DFT results

Crystal; Case; Method; Remark; Minimum Hf–O bond length [Å]; Maximum Hf–O bond length [Å]; Minimum Hf–F bond length [Å]; Maximum Hf–F bond length [Å]; Length of the Hf-F bond to the adsorbed species [Å]
amorphous HfO2 surface at a coverage of 6.7 F atoms per nm²; "surface Hf atom (bonded to 4 O and 2 F, and to F of the adsorbate; 3.2 Å below the adsorbate-free surface's top heavy atom) beside intact adsorbed SiF4, coverage 0.84 per nm²"; r²SCAN+rVV10; "one small patch, and a learned potential made the glass; the surface is metastable, as it has a lower form; a bond of the surface opens"; 2.00; 2.38; 2.08; 2.15; 2.20